Computed values

Crystal, System, Theory, Average DOS within approximately ±0.2 eV of the Fermi level [states/eV per atom], Mean Fermi velocity ⟨v_F⟩ [10⁵ m/s]
D022 VNi3, under biaxial strain of +0.75% in the (001) plane, LDA, 0.672, 2.693